First-principles data

compound, symmetry, system, functional, remark, average electron speed at the Fermi level [10⁵ m/s]
InIr₃, Pm-3m, keeping the Pt₃In lattice, HSE06, doubtful, 3.940